DFT results

According to LAK on r2SCAN geometries, an O atom (neighbours Zn at 2.05 Å (which has 4 O), Zn at 2.07 Å (3 O), In at 2.11 Å (5 O), In at 2.18 Å (6 O); 2.71 Å from the defect) at an O vacancy holding two H (charge +1; as two H on metals; the missing O was bonded to 2 Ga and 2 Zn; nearest metals Ga at 1.8 Å, Zn at 2.1 Å, Ga at 2.7 Å, Zn at 3.0 Å and Zn at 3.6 Å) in amorphous InGaZnO$_4$ with a low mass density of 5.24 g cm⁻³ (remark: a learned potential made the glass; the structure isn't a minimum in HSE06; this form is never the stable one in HSE06) has a N$_s$↑ − N$_s$↓ in the atom's PAW sphere of 0.002 electrons and a l = 1 projected spin population in the atom's PAW augmentation sphere of 0.061 electrons.